Simulation summary

With r2SCAN, we obtain for the (100) face of BaAg2Zn2 intermetallic (I4/mmm, no. 139) (7.1 Å thick) a mean distance to the nearest neighbour of 2.734 Å, a distance between the film's outermost nuclei of 4.730 Å and a shortest distance between two atoms of 2.442 Å.

With r2SCAN, we obtain for the (10-11) face of cobalt antimonide (Co2Sb3) (R-3c, no. 167) (10.5 Å thick) a mean distance to the nearest neighbour of 2.444 Å, a distance between the film's outermost nuclei of 9.401 Å and a shortest distance between two atoms of 2.392 Å.

Calculations on the (11-20) surface of SrPd2In (R-3m) (11.5 Å film) with r2SCAN yield a mean distance to the nearest neighbour of 2.787 Å, a distance between the film's outermost nuclei of 9.248 Å and a shortest distance between two atoms of 2.657 Å.

Calculations on the (100) surface of RhCu2In (I-4m2) (7.8 Å film) with r2SCAN yield a mean distance to the nearest neighbour of 2.598 Å, a distance between the film's outermost nuclei of 6.300 Å and a shortest distance between two atoms of 2.554 Å.

With PBEsol, we obtain for a thin (101)-oriented layer of Ti2Ni intermetallic (film thickness ~14 Å, {310}-oriented with respect to the parent cubic axes, Sc in place of the outermost Ti) a mean distance to the nearest neighbour of 2.553 Å, a height between the outermost atoms of 13.45 Å and a distance from a replaced site to the nearest atom of the rest of the film of 2.602 Å.

With HSE06, we obtain for a (100)-oriented barium zinc oxide surface (Pna2_1, no. 33) (15.8 Å thick) a mean distance to the nearest neighbour of 2.066 Å, a distance between the film's outermost nuclei of 15.65 Å and a shortest distance between two atoms of 1.866 Å.

Calculations on the (010) face of calcium scandium osmium oxide (Ca2ScOsO6) (P2_1/c, no. 14) (5.6 Å thick) with HSE06 (remark: not the ground state) yield a mean distance to the nearest neighbour of 1.972 Å, a distance between the film's outermost nuclei of 4.833 Å and a shortest distance between two atoms of 1.844 Å.

With PBEsol, we obtain for a thin (11-20)-oriented layer of ruthenium monoboride (~7 Å thick, outermost Ru replaced by Fe) a mean distance to the nearest neighbour of 1.973 Å, a height between the outermost atoms of 5.442 Å and a distance from a replaced site to the nearest atom of the rest of the film of 1.935 Å.